Calculated properties

Crystal	Space group	Case	Theory	Remark	Result
Sc2Ir5SiB2	P4/mbm	r2SCAN structure	r²SCAN with spin–orbit coupling	-	(ρ₀λ)_a, constant mean free path 76.4 ×10⁻¹⁶ Ω m²; ρ₀λ product along c (constant mean free path approximation) 9.87 ×10⁻¹⁶ Ω m²; ρ_0λ from the directionally averaged conductivity in the constant-mean-free-path approximation 23.5 ×10⁻¹⁶ Ω m²
porous OSG low-k dielectric (SiCOH) with Si:CH3 = 3:2 (represented by Si27C18O45H54)	-	one Cl2 molecule, at the migration bottleneck of one glass model, centred 2.44 Å from the nearest atom before gas insertion, tightest contact 2.81 Å from guest Cl to host H	r²SCAN+rVV10	the glass is a bond-switching model; for the intact gas, which may also react with the glass	site-to-site jump distance across the barrier 2.2 Å; max net atomic shift over the hop (glass atoms only) 0.5 Å; single-jump E_a from the less stable side (coarser settings) 0.09 eV; diffusion barrier of that individual hop from its more stable site, with coarser settings 0.23 eV
the gas-phase reaction Cu(thd)2 + HF → CuF(thd) + Hthd	-	thd: 2,2,6,6-tetramethyl-3,5-heptanedionato	PBE0-D3(BJ)	not checked against measurements	reaction enthalpy at 298 K 71.0 kJ/mol; ΔS_rxn at 298 K and 1 bar 71 J/(mol K)
clean W(110)	-	MoOCl4 adsorbed on a full inhibitor layer of (dimethylamino)trimethylsilane (bound by SiMe3(NMe2) → SiC5H14N* + ½ H2; 2.0 per nm²), less one molecule per cell,, in-plane cell area 1.48 nm², pressure of the gas 10 Pa	transition-state theory on rev-vdW-DF2//r²SCAN+rVV10	not checked against measurements; with estimated vibrations	log10 of the equilibrium fractional coverage of the molecular (non-dissociated) precursor state at 400 °C, ignoring its reactions 0.0
free-standing HfO2 slab (parent phase: polar orthorhombic Pca21, orientation: (010), cation layers: 2)	-	c as the polar axis, unpassivated	r²SCAN+rVV10	not checked against measurements	σ_surf along the 5.04 Å cell vector (tension-positive convention) -3.70 N/m; tension-positive surface stress at right angles to the cell's 5.04 Å side 0.33 N/m; shear surface stress along the 5.04 Å cell edge (absolute value) 0.00 N/m
SiHMe3 adsorbed on amorphous SiO2 with 4.1 Si-CH3 per nm²	-	adsorbed as the whole molecule, 0.69 per square nanometre	HSE06-D3//r²SCAN+rVV10	not checked against measurements; one small patch, and a learned potential made the glass	adsorption energy, negative when adsorption is favourable -0.58 eV
β-Si3N4(0001) surface terminated with 6.0 OH nm⁻² and 6.0 NH nm⁻²	-	acetic acid adsorbed, cell footprint 1.50 nm²	rev-vdW-DF2//r²SCAN+rVV10	not checked against measurements; the slab has a lower form	molecular E_ads, negative for exothermic adsorption -0.73 eV
ZrSi	Cmcm, No. 63	C interstitial	r²SCAN + defect scattering theory	not checked against measurements	orientationally averaged specific residual resistivity (dilute limit) 45.2 μΩ cm per at.%; Δρ_0,a/c in the dilute limit 53.2 μΩ cm per at.%; residual resistivity increase per at.% of defects along [010], dilute limit 52.4 μΩ cm per at.%; dilute-limit defect resistivity per at.% for current along c 30.0 μΩ cm per at.%
Ni2Al3	P-3m1	Al vacancy	r2SCAN	not checked against measurements	migration volume along c 1.9 Å³; Vineyard attempt frequency along c 12 THz; magnitude of the imaginary frequency at the saddle point along c 4.2 THz
OH on clean Pt(111)	-	adsorbed as the whole molecule, 0.94 per square nanometre	r²SCAN+rVV10	the program warned about an electronic state	Bader net charge on the adsorbed molecule or its fragments -0.38 e; Δφ upon adsorption -0.24 eV; absolute value of the Hirshfeld magnetic moment on the adsorbate 0.00 μB
the reaction TaI5(g) + 14 AlH(CH3)2(g) → Al3Ta(s) + 15/2 Al(CH3)3(g) + 2 Al(CH3)2I(g) + 3/2 Al(CH3)I2(g) + 7 H2(g)	-	-	CCSD(T) with measured sublimation enthalpies and rev-vdW-DF2's formation energy of the solid	-	ΔH_rxn(298 K) -9.63 eV
the reaction Ta(NH2)F2* → Ta(NH2)F* + F* on N-terminated ε-TaN(10-11)	-	-	harmonic transition-state theory on rev-vdW-DF2	this method missed its lab check on barriers	log10 k_fwd (s⁻¹) at 200 °C 8.0; log10 k_fwd (s⁻¹) at 300 °C 8.8; log10 k_fwd (s⁻¹) at 400 °C 9.4; common logarithm of the rate constant of the back reaction in s⁻¹ per site, at 300 °C and unit coverages 5.2
dissociative electron attachment to gas-phase Ru(CO)4 producing Ru(CO)3⁻ and CO	-	-	B2GP-PLYP-D3(BJ)//ωB97X-D3(BJ)	not checked against measurements	0 K thermochemical threshold energy -0.17 eV
free-standing ZrO2 slab (parent phase: polar orthorhombic Pca21, orientation: (101), cation layers: 8)	-	P ∥ c, 3 HCl(ads) per face, 37 Å² cell	r²SCAN+rVV10	not checked against measurements; it may have no barrier to the lower form; only metastable	interlayer spacing between cation layers 7 and 8 (numbered from the positively polarized surface) 1.922 Å
indiffusion of atomic carbon at the aluminum/cobalt-terminated CoAl(110) surface	-	1.5 C/nm², most stable surface site → most stable subsurface site within the top 2.15 Å	BEEF-vdW on rescaled rev-vdW-DF2 geometries	not checked against measurements	overall energy barrier without zero-point correction 1.29 eV
gaseous Rh(OH)	-	name: hydroxorhodium	ωB97M-V//ωB97X-D3(BJ)	not checked against measurements; spin-contaminated; not a one-electron transition, so may not be a spectrum's first strong band	vertical electron affinity 0.85 eV